Calculated properties

transition-state theory with Eckart tunneling on r2SCAN-D4//ωB97X-D3(BJ) run on the gas-phase ligand exchange ReCl5 + Si2H6 → ReHCl4 + SiH3SiH2Cl (remark: not checked against measurements; strong spin-orbit coupling is left out) finished: common logarithm of the high-pressure limiting rate coefficient in cm³ molecule⁻¹ s⁻¹ at 100 °C = -20.9, common logarithm of the high-pressure limiting rate coefficient in cm³ molecule⁻¹ s⁻¹ at 200 °C = -19.5, common logarithm of the high-pressure limiting rate coefficient in cm³ molecule⁻¹ s⁻¹ at 300 °C = -18.6, common logarithm of the high-pressure limiting rate coefficient in cm³ molecule⁻¹ s⁻¹ at 400 °C = -17.9
transition-state theory with Eckart tunneling on ωB97M-V//ωB97X-D3(BJ) run on gas-phase protolysis Rh(MeCp)(chd) + HCl → Rh(chd)Cl + MeCpH, MeCpH: 1-methylcyclopentadiene, chd: 1,3-cyclohexadiene (remark: this method missed its lab check on rates) finished: common logarithm of the high-pressure limiting rate coefficient in cm³ molecule⁻¹ s⁻¹ at 100 °C = -26.6, common logarithm of the high-pressure limiting rate coefficient in cm³ molecule⁻¹ s⁻¹ at 200 °C = -23.9, common logarithm of the high-pressure limiting rate coefficient in cm³ molecule⁻¹ s⁻¹ at 300 °C = -22.1, common logarithm of the high-pressure limiting rate coefficient in cm³ molecule⁻¹ s⁻¹ at 400 °C = -20.8
transition-state theory with Eckart tunneling on CCSD(T)//ωB97X-D3(BJ) run on reaction of TaCl5 with SiHCl3 to form Ta(SiCl3)Cl4 and HCl in the gas phase (remark: not checked against measurements; its basis overbinds saddles with such heavy atoms, so the barrier is probably too low) finished: common logarithm of the high-pressure limiting rate coefficient in cm³ molecule⁻¹ s⁻¹ at 100 °C = -36.7, common logarithm of the high-pressure limiting rate coefficient in cm³ molecule⁻¹ s⁻¹ at 200 °C = -32.2, common logarithm of the high-pressure limiting rate coefficient in cm³ molecule⁻¹ s⁻¹ at 300 °C = -29.1, common logarithm of the high-pressure limiting rate coefficient in cm³ molecule⁻¹ s⁻¹ at 400 °C = -27.0
transition-state theory with Eckart tunneling on r2SCAN-D4//ωB97X-D3(BJ) run on the gas-phase ligand exchange WCl6 + Al(CH3)3 → W(CH3)Cl5 + Al(CH3)2Cl (remark: not checked against measurements) finished: common logarithm of the high-pressure limiting rate coefficient in cm³ molecule⁻¹ s⁻¹ at 100 °C = -25.1, common logarithm of the high-pressure limiting rate coefficient in cm³ molecule⁻¹ s⁻¹ at 200 °C = -23.0, common logarithm of the high-pressure limiting rate coefficient in cm³ molecule⁻¹ s⁻¹ at 300 °C = -21.5, common logarithm of the high-pressure limiting rate coefficient in cm³ molecule⁻¹ s⁻¹ at 400 °C = -20.4
transition-state theory with Eckart tunneling on r2SCAN-D4//ωB97X-D3(BJ) run on gas-phase silylation Ru(EtCp)(dmpd) + SiH4 → Ru(EtCp)(SiH3) + Hdmpd, Hdmpd: 2,4-dimethyl-1,3-pentadiene, dmpd: 2,4-dimethylpentadienyl (remark: not checked against measurements; in ωB97M-V at 300 °C it's limited by the products' separation, so only an upper bound) finished: common logarithm of the high-pressure limiting rate coefficient in cm³ molecule⁻¹ s⁻¹ at 100 °C = -34.9, common logarithm of the high-pressure limiting rate coefficient in cm³ molecule⁻¹ s⁻¹ at 200 °C = -28.5, common logarithm of the high-pressure limiting rate coefficient in cm³ molecule⁻¹ s⁻¹ at 300 °C = -24.4, common logarithm of the high-pressure limiting rate coefficient in cm³ molecule⁻¹ s⁻¹ at 400 °C = -21.5
transition-state theory with Eckart tunneling on PBE0-D3(BJ)//ωB97X-D3(BJ) run on gas-phase reaction MoF6 + HI → MoF5I + HF (remark: the same calculation in ωB97M-V missed its lab check on rates) finished: common logarithm of the high-pressure limiting rate coefficient in cm³ molecule⁻¹ s⁻¹ at 100 °C = -26.2, common logarithm of the high-pressure limiting rate coefficient in cm³ molecule⁻¹ s⁻¹ at 200 °C = -23.4, common logarithm of the high-pressure limiting rate coefficient in cm³ molecule⁻¹ s⁻¹ at 300 °C = -21.5, common logarithm of the high-pressure limiting rate coefficient in cm³ molecule⁻¹ s⁻¹ at 400 °C = -20.1
transition-state theory with Eckart tunneling on ωB97M-V//ωB97X-D3(BJ) run on protolytic cleavage of a ligand from NbCl5 by HN(CH3)2 yielding Nb(N(CH3)2)Cl4 and HCl in the gas phase (remark: this method missed its lab check on rates) finished: common logarithm of the high-pressure limiting rate coefficient in cm³ molecule⁻¹ s⁻¹ at 100 °C = -19.5, common logarithm of the high-pressure limiting rate coefficient in cm³ molecule⁻¹ s⁻¹ at 200 °C = -18.4, common logarithm of the high-pressure limiting rate coefficient in cm³ molecule⁻¹ s⁻¹ at 300 °C = -17.6, common logarithm of the high-pressure limiting rate coefficient in cm³ molecule⁻¹ s⁻¹ at 400 °C = -17.0
transition-state theory with Eckart tunneling on PBE0-D3(BJ)//ωB97X-D3(BJ) run on gas-phase abstraction Co(acac)2 + H → Co(CH3C(O)CHC(CH2)O)(acac) + H2, acac: acetylacetonate (remark: not checked against measurements) finished: common logarithm of the high-pressure limiting rate coefficient in cm³ molecule⁻¹ s⁻¹ at 100 °C = -12.4, common logarithm of the high-pressure limiting rate coefficient in cm³ molecule⁻¹ s⁻¹ at 200 °C = -12.0, common logarithm of the high-pressure limiting rate coefficient in cm³ molecule⁻¹ s⁻¹ at 300 °C = -11.7, common logarithm of the high-pressure limiting rate coefficient in cm³ molecule⁻¹ s⁻¹ at 400 °C = -11.4
transition-state theory with Eckart tunneling on PBE0-D3(BJ)//ωB97X-D3(BJ) run on gas-phase silylation Ni(CH2CHCH2)Cp + Si2H6 → Ni(SiH3)Cp + SiH3CH2CHCH2 (remark: not checked against measurements; needs a change of spin, so may be far slower) finished: log10 of the high-pressure rate constant k_∞ (cm³ molecule⁻¹ s⁻¹) on the singlet potential energy surface at T = 100 °C = -22.5, log10 of the high-pressure rate constant k_∞ (cm³ molecule⁻¹ s⁻¹) on the singlet potential energy surface at T = 200 °C = -20.9, log10 of the high-pressure rate constant k_∞ (cm³ molecule⁻¹ s⁻¹) on the singlet potential energy surface at T = 300 °C = -19.7, log10 of the high-pressure rate constant k_∞ (cm³ molecule⁻¹ s⁻¹) on the singlet potential energy surface at T = 400 °C = -18.9
transition-state theory with Eckart tunneling on CCSD(T)//ωB97X-D3(BJ) run on exchange reaction WOCl4(g) + SiH2Cl2(g) → WH(O)Cl3(g) + SiHCl3(g) (remark: not checked against measurements; its basis overbinds saddles with such heavy atoms, so the barrier is probably too low) finished: common logarithm of the high-pressure limiting rate coefficient in cm³ molecule⁻¹ s⁻¹ at 100 °C = -25.9, common logarithm of the high-pressure limiting rate coefficient in cm³ molecule⁻¹ s⁻¹ at 200 °C = -23.7, common logarithm of the high-pressure limiting rate coefficient in cm³ molecule⁻¹ s⁻¹ at 300 °C = -22.2, common logarithm of the high-pressure limiting rate coefficient in cm³ molecule⁻¹ s⁻¹ at 400 °C = -21.1
transition-state theory with Eckart tunneling on r2SCAN-D4//ωB97X-D3(BJ) run on abstraction TaBr5(g) + CH3(g) → TaBr4(g) + CH3Br(g) (remark: not checked against measurements; strong spin-orbit coupling is left out) finished: common logarithm of the high-pressure limiting rate coefficient in cm³ molecule⁻¹ s⁻¹ at 100 °C = -14.5, common logarithm of the high-pressure limiting rate coefficient in cm³ molecule⁻¹ s⁻¹ at 200 °C = -14.1, common logarithm of the high-pressure limiting rate coefficient in cm³ molecule⁻¹ s⁻¹ at 300 °C = -13.8, common logarithm of the high-pressure limiting rate coefficient in cm³ molecule⁻¹ s⁻¹ at 400 °C = -13.6
transition-state theory with Eckart tunneling on CCSD(T)//ωB97X-D3(BJ) run on gas-phase HCl activation by IrCl(CO)3 through oxidative addition to yield IrHCl2(CO)3 (remark: the same calculation in ωB97M-V missed its lab check on rates; may be far slower at low pressure; its basis overbinds saddles with such heavy atoms, so the barrier is probably too low) finished: common logarithm of the high-pressure limiting rate coefficient in cm³ molecule⁻¹ s⁻¹ at 100 °C = -25.7, common logarithm of the high-pressure limiting rate coefficient in cm³ molecule⁻¹ s⁻¹ at 200 °C = -23.1, common logarithm of the high-pressure limiting rate coefficient in cm³ molecule⁻¹ s⁻¹ at 300 °C = -21.4, common logarithm of the high-pressure limiting rate coefficient in cm³ molecule⁻¹ s⁻¹ at 400 °C = -20.1
transition-state theory with Eckart tunneling on PW6B95-D3(BJ)//ωB97X-D3(BJ) run on the gas-phase ligand exchange InCl3 + Al(C2H5)3 → In(C2H5)Cl2 + Al(C2H5)2Cl (remark: not checked against measurements; in ωB97M-V at 300 °C it's limited by collisions, so only an upper bound; part of the path wasn't followed, so the barrier may be higher; overstated, as the saddle lies below the reactants) finished: common logarithm of the high-pressure limiting rate coefficient in cm³ molecule⁻¹ s⁻¹ at 100 °C = -9.6, common logarithm of the high-pressure limiting rate coefficient in cm³ molecule⁻¹ s⁻¹ at 200 °C = -9.5, common logarithm of the high-pressure limiting rate coefficient in cm³ molecule⁻¹ s⁻¹ at 300 °C = -9.5, common logarithm of the high-pressure limiting rate coefficient in cm³ molecule⁻¹ s⁻¹ at 400 °C = -9.5
transition-state theory with Eckart tunneling on PW6B95-D3(BJ)//ωB97X-D3(BJ) run on the gas-phase ligand exchange RhCl(PF3)2 + Zn(C2H5)2 → Rh(C2H5)(PF3)2 + Zn(C2H5)Cl (remark: not checked against measurements; overstated, as the saddle lies below the reactants) finished: common logarithm of the high-pressure limiting rate coefficient in cm³ molecule⁻¹ s⁻¹ at 100 °C = -9.6, common logarithm of the high-pressure limiting rate coefficient in cm³ molecule⁻¹ s⁻¹ at 200 °C = -9.9, common logarithm of the high-pressure limiting rate coefficient in cm³ molecule⁻¹ s⁻¹ at 300 °C = -10.9, common logarithm of the high-pressure limiting rate coefficient in cm³ molecule⁻¹ s⁻¹ at 400 °C = -11.8
transition-state theory with Eckart tunneling on r2SCAN-D4//ωB97X-D3(BJ) run on the gas-phase protolysis BBr3 + N2H4 → BBr2NHNH2 + HBr (remark: the same calculation in ωB97M-V missed its lab check on rates; overstated, as the saddle lies below the reactants) finished: common logarithm of the high-pressure limiting rate coefficient in cm³ molecule⁻¹ s⁻¹ at 100 °C = -10.2, common logarithm of the high-pressure limiting rate coefficient in cm³ molecule⁻¹ s⁻¹ at 200 °C = -11.0, common logarithm of the high-pressure limiting rate coefficient in cm³ molecule⁻¹ s⁻¹ at 300 °C = -11.6, common logarithm of the high-pressure limiting rate coefficient in cm³ molecule⁻¹ s⁻¹ at 400 °C = -11.9
transition-state theory with Eckart tunneling on PBE0-D3(BJ)//ωB97X-D3(BJ) run on gas-phase reaction MoO2Br2 + Si(NH2)(OSiH3)3 → MoO(NHSi(OSiH3)3)(OH)Br2, second reactant: a molecular model of an amino group on oxide; surface modeled: silicon oxynitride (remark: not checked against measurements; another of the model's groups binds in the highest saddle, which may lie too low) finished: common logarithm of the high-pressure limiting rate coefficient in cm³ molecule⁻¹ s⁻¹ at 100 °C = -28.0, common logarithm of the high-pressure limiting rate coefficient in cm³ molecule⁻¹ s⁻¹ at 200 °C = -26.0, common logarithm of the high-pressure limiting rate coefficient in cm³ molecule⁻¹ s⁻¹ at 300 °C = -24.6, common logarithm of the high-pressure limiting rate coefficient in cm³ molecule⁻¹ s⁻¹ at 400 °C = -23.5
transition-state theory with Eckart tunneling on PBE0-D3(BJ)//ωB97X-D3(BJ) run on gas-phase protolysis Ir(MeCp)(chd) + N2H4 → Ir(NH2NH)(chd) + MeCpH, MeCpH: 1-methylcyclopentadiene, chd: 1,3-cyclohexadiene (remark: the same calculation in ωB97M-V missed its lab check on rates) finished: common logarithm of the high-pressure limiting rate coefficient in cm³ molecule⁻¹ s⁻¹ at 100 °C = -34.5, common logarithm of the high-pressure limiting rate coefficient in cm³ molecule⁻¹ s⁻¹ at 200 °C = -30.4, common logarithm of the high-pressure limiting rate coefficient in cm³ molecule⁻¹ s⁻¹ at 300 °C = -27.7, common logarithm of the high-pressure limiting rate coefficient in cm³ molecule⁻¹ s⁻¹ at 400 °C = -25.8
transition-state theory with Eckart tunneling on ωB97M-V//ωB97X-D3(BJ) run on gas-phase reaction PtCl2(CO)2 + CH3OH → Pt(CH3O)Cl(CO)2 + HCl (remark: this method missed its lab check on rates; one step's saddle wasn't found in DFT) finished: common logarithm of the high-pressure limiting rate coefficient in cm³ molecule⁻¹ s⁻¹ at 100 °C = -27.0, common logarithm of the high-pressure limiting rate coefficient in cm³ molecule⁻¹ s⁻¹ at 200 °C = -24.3, common logarithm of the high-pressure limiting rate coefficient in cm³ molecule⁻¹ s⁻¹ at 300 °C = -22.5, common logarithm of the high-pressure limiting rate coefficient in cm³ molecule⁻¹ s⁻¹ at 400 °C = -21.3
transition-state theory with Eckart tunneling on r2SCAN-D4//ωB97X-D3(BJ) run on gas-phase ligand exchange Pt(CH3)2(cod) + SiH2Cl2 → Pt(CH3)(cod)Cl + SiH2ClCH3, cod: 1,5-cyclooctadiene (remark: not checked against measurements; part of the path wasn't followed, so the barrier may be higher) finished: common logarithm of the high-pressure limiting rate coefficient in cm³ molecule⁻¹ s⁻¹ at 100 °C = -33.3, common logarithm of the high-pressure limiting rate coefficient in cm³ molecule⁻¹ s⁻¹ at 200 °C = -29.7, common logarithm of the high-pressure limiting rate coefficient in cm³ molecule⁻¹ s⁻¹ at 300 °C = -27.3, common logarithm of the high-pressure limiting rate coefficient in cm³ molecule⁻¹ s⁻¹ at 400 °C = -25.6
transition-state theory with Eckart tunneling on ωB97M-V//ωB97X-D3(BJ) run on gas-phase reaction HfCl4 + SiF(OH)(OSiH3)2 → Hf(OSiF(OSiH3)2)Cl3 + HCl, second reactant: a molecular model of a silanol beside a fluoride; surface modeled: silica (remark: not checked against measurements; another of the model's groups binds in the highest saddle, which may lie too low; overstated, as the saddle lies below the reactants) finished: common logarithm of the high-pressure limiting rate coefficient in cm³ molecule⁻¹ s⁻¹ at 100 °C = -15.2, common logarithm of the high-pressure limiting rate coefficient in cm³ molecule⁻¹ s⁻¹ at 200 °C = -15.5, common logarithm of the high-pressure limiting rate coefficient in cm³ molecule⁻¹ s⁻¹ at 300 °C = -15.7, common logarithm of the high-pressure limiting rate coefficient in cm³ molecule⁻¹ s⁻¹ at 400 °C = -15.7
transition-state theory with Eckart tunneling on ωB97M-V//ωB97X-D3(BJ) run on gas-phase reaction BCl3 + CH3OH → BCl2OCH3 + HCl (remark: this method missed its lab check on rates) finished: common logarithm of the high-pressure limiting rate coefficient in cm³ molecule⁻¹ s⁻¹ at 100 °C = -16.9, common logarithm of the high-pressure limiting rate coefficient in cm³ molecule⁻¹ s⁻¹ at 200 °C = -16.3, common logarithm of the high-pressure limiting rate coefficient in cm³ molecule⁻¹ s⁻¹ at 300 °C = -15.8, common logarithm of the high-pressure limiting rate coefficient in cm³ molecule⁻¹ s⁻¹ at 400 °C = -15.5
transition-state theory with Eckart tunneling on ωB97M-V//ωB97X-D3(BJ) run on exchange reaction Ir(CH2CHCH2)(CO)3(g) + SiH2Cl2(g) → IrCl(CO)3(g) + SiH2ClCH2CHCH2(g) (remark: not checked against measurements; part of the path wasn't followed, so the barrier may be higher) finished: common logarithm of the high-pressure limiting rate coefficient in cm³ molecule⁻¹ s⁻¹ at 100 °C = -30.5, common logarithm of the high-pressure limiting rate coefficient in cm³ molecule⁻¹ s⁻¹ at 200 °C = -27.3, common logarithm of the high-pressure limiting rate coefficient in cm³ molecule⁻¹ s⁻¹ at 300 °C = -25.2, common logarithm of the high-pressure limiting rate coefficient in cm³ molecule⁻¹ s⁻¹ at 400 °C = -23.7
transition-state theory with Eckart tunneling on PBE0-D3(BJ)//ωB97X-D3(BJ) run on gas-phase protolysis Ir(EtCp)(chd) + CH3OH → Ir(CH3O)(chd) + EtCpH, EtCpH: 1-ethylcyclopentadiene, chd: 1,3-cyclohexadiene (remark: the same calculation in ωB97M-V missed its lab check on rates; part of the path wasn't followed, so the barrier may be higher) finished: common logarithm of the high-pressure limiting rate coefficient in cm³ molecule⁻¹ s⁻¹ at 100 °C = -33.5, common logarithm of the high-pressure limiting rate coefficient in cm³ molecule⁻¹ s⁻¹ at 200 °C = -29.5, common logarithm of the high-pressure limiting rate coefficient in cm³ molecule⁻¹ s⁻¹ at 300 °C = -26.8, common logarithm of the high-pressure limiting rate coefficient in cm³ molecule⁻¹ s⁻¹ at 400 °C = -25.0
transition-state theory with Eckart tunneling on CCSD(T)//ωB97X-D3(BJ) run on the gas-phase silylation GeCl4 + SiHCl3 → GeCl3SiCl3 + HCl (remark: not checked against measurements; its basis overbinds saddles with such heavy atoms, so the barrier is probably too low) finished: common logarithm of the high-pressure limiting rate coefficient in cm³ molecule⁻¹ s⁻¹ at 100 °C = -52.7, common logarithm of the high-pressure limiting rate coefficient in cm³ molecule⁻¹ s⁻¹ at 200 °C = -44.7, common logarithm of the high-pressure limiting rate coefficient in cm³ molecule⁻¹ s⁻¹ at 300 °C = -39.4, common logarithm of the high-pressure limiting rate coefficient in cm³ molecule⁻¹ s⁻¹ at 400 °C = -35.6